Simulation summary

Ta3Mo5 in Amm2; PET-OMat-S (machine-learned potential); incompressibility 229 GPa
GaAl2As3 in Imm2, at 2 GPa; r²SCAN; cell length a 3.980 Å; b lattice parameter 11.94 Å; cell parameter along the c axis 5.624 Å; crystallographic density D_x 4.331 g/cm3; average distance from each atom to its closest neighbor 2.436 Å; shortest bond length from Al to its first coordination sphere 2.435 Å
ZnSiPAs in Cc; MACE-MPA-0 (machine-learned potential); incompressibility 82 GPa
ordered Ba0.25Ca0.75Se in Cmmm, lattice parameters set to BaCa3S4 values; r²SCAN; lowest Γ-point phonon frequency excluding acoustic modes (imaginary reported as negative) 70.36 cm-1; mean electronic dielectric constant ε_∞ 5.377; long-wavelength refractive index n_∞ averaged over polarisation directions 2.319
Mo3IrPt2 in P4/mmm; r²SCAN; enthalpy of formation -0.3 eV atom⁻¹
Be2HgZnTe4 in P3m1; SevenNet-0 (machine-learned potential); enthalpy of formation -0.3 eV atom⁻¹
Mg2CdZn3O6 in P3m1; GGA-PBEsol; electron effective mass 0.24 m_0
ordered Hg0.5Zn0.5Se in Cm, external pressure of 1 GPa; evGW@r2SCAN; computed minimum direct energy gap 0.945 eV